Simulation summary

[r²SCAN+D4] hexagonal C6O3N6(12-31) surface (space group P63/m, hexagonal): E_surf = 0.1 J m-2